{"compound": "LaNbS4", "space_group": "I41/a, no. 88", "method": "DFT-r2SCAN", "mass density [g/cm^3]": 3.978, "mean NN distance [Å]": 2.404, "lattice parameter along the a axis [Å]": 6.437, "lattice parameter c [Å]": 14.51, "average of the 4 shortest interatomic distances from the Nb site [Å]": 2.289}
{"compound": "GeS2", "space_group": "P42/nmc, no. 137", "method": "DFT (LDA)", "average electron effective mass [mₑ]": 0.22}
{"compound": "C2N2Te3", "space_group": "Pnma", "system": "+3.6% biaxial strain in the (100) plane", "method": "r2SCAN+D3(BJ)", "remark": "doubtful", "hole effective mass m_h* harmonically averaged over directions [mₑ]": 1.553}
{"compound": "NbV4Co5", "space_group": "P4/mmm", "method": "PET-OMat-S (machine-learned potential)", "B_0 [GPa]": 205}
{"compound": "LiBi2NbO6", "space_group": "R3", "system": "R3 order with 50% unlike pairs", "method": "DFT-PBEsol", "average volume per atom [Å³ per atom]": 12.9}
{"compound": "LaAg2InO2Se2", "space_group": "P4mm, no. 99", "system": "lattice parameters set to LaAg2BiO2Se2 values", "method": "PBE0", "calculated E_g [eV]": 0.53}
{"compound": "W7O6F30", "space_group": "R-3", "system": "on the lattice of Te7O6F30", "method": "DD-r2SCANH", "calculated minimum direct energy gap [eV]": 6.370}
{"compound": "La2PtNi3", "space_group": "R-3m, no. 166", "system": "lattice parameters set to Ca2PtNi3 values", "method": "DFT-r2SCAN", "mean NN distance [Å]": 2.694, "average of the 16 shortest interatomic distances from the La site [Å]": 3.042}
{"compound": "CaTl2Bi2", "space_group": "Cmcm, no. 63", "method": "HISS", "remark": "doubtful: it relaxed to a cell whose proportions differ from the given one's by over 8%", "D(E) averaged from about 0.2 eV below to about 0.2 eV above E_F [states/eV per atom]": 0.356, "total energy with respect to the P63/mmc structure [meV atom⁻¹]": -41.61}
{"compound": "Ca4PdO6", "space_group": "R-3c, no. 167", "method": "DFT-PBEsol", "formation enthalpy [eV per atom]": -2.43}
{"compound": "ZrMoWO8", "space_group": "Cm, no. 8", "system": "at 12 GPa", "method": "MGGAC", "average electron effective mass [mₑ]": 2.71}
{"compound": "TiMn2Mg", "space_group": "P4/mmm", "method": "DFT-PBEsol", "remark": "doubtful", "mass density [g/cm^3]": 5.418, "mean NN distance [Å]": 2.628, "lattice parameter along the a axis [Å]": 4.217, "lattice parameter c [Å]": 3.137, "average of the 8 shortest interatomic distances from the Mg site [Å]": 2.628}
{"compound": "Pb6S2SeTe3", "space_group": "C2/m, no. 12", "method": "WC", "remark": "doubtful", "average electron effective mass [mₑ]": 0.12}
{"compound": "MoMnIrGe", "space_group": "F-43m, no. 216", "system": "+1% strain applied along the [001] axis", "method": "DFT-PBEsol", "remark": "doubtful", "D(E) averaged from about 0.2 eV below to about 0.2 eV above E_F [states/eV per atom]": 0.337, "⟨v_F⟩ [10⁵ m/s]": 3.371, "spin polarisation near the Fermi level [%]": 45.32, "maximum spin magnetic moment on a single atom [Bohr magnetons]": 2.640, "MAE per atom (> 0 for easy axis) [meV atom⁻¹]": 0.030, "magnetocrystalline anisotropy energy density (positive for an easy axis) [MJ/m³]": 0.348}
{"compound": "HgF2", "space_group": "Pnma", "method": "RS-DDH", "calculated E_g [eV]": 3.06}
{"compound": "Ag2SbGaSe4", "space_group": "Aem2", "method": "SevenNet-l3i5 (machine-learned potential)", "max. Γ phonon freq. (computed cell) [cm^-1]": 249.0, "total energy with respect to the I-4-ordered phase [meV atom⁻¹]": 20.36}
{"compound": "K2Ge2H4ICl", "space_group": "Pm, no. 6", "method": "SevenNet-l3i5+D3(BJ) (machine-learned potential)", "remark": "doubtful: it relaxed to a cell whose proportions differ from the given one's by over 8%", "average volume per atom [Å³ per atom]": 22.8}
{"compound": "C18H16Cl2N4O2Te2", "space_group": "P-1", "method": "rVV10", "hole effective mass m_h* harmonically averaged over directions [mₑ]": 2.125, "modulus of rigidity (Hill average) [GPa]": 5.94, "Hill Young's modulus E_H [GPa]": 15.38, "ν_H": 0.295}
{"compound": "IrTl2BiO8", "space_group": "Cmmm, no. 65", "method": "LAK", "net spin moment [μ_B/atom]": 0.17}
{"compound": "LaZrPt2Ge2", "space_group": "P-3m1", "method": "MACE-MPA-0 (machine-learned potential)", "c44 [GPa]": 37.76, "ν_H": 0.323, "longitudinal sound velocity v_l (polycrystalline) [km s⁻¹]": 3.957, "polycrystalline transverse sound velocity [km s⁻¹]": 2.024, "Debye temperature derived from elastic moduli [K]": 246.3}
{"compound": "GeSb2Se4", "space_group": "I-4m2, no. 119", "method": "AM05", "formation enthalpy [eV per atom]": -0.18}
{"compound": "Ag8Li", "space_group": "P-3m1, no. 164", "system": "-0.75% strain applied along the [0001] axis", "method": "CHGNet 0.3.0 (machine-learned potential)", "average volume per atom [Å³ per atom]": 17.6}
{"compound": "GaAl6NAs6", "space_group": "Cm, no. 8", "system": "lattice parameters set to GaAl6NP6 values", "method": "DFT-PBEsol", "calculated minimum direct energy gap [eV]": 0.318}
{"compound": "Si2H8N2", "space_group": "P21/c, no. 14", "system": "at 2 GPa", "method": "rVV10", "remark": "doubtful", "hole effective mass m_h* harmonically averaged over directions [mₑ]": 2.034}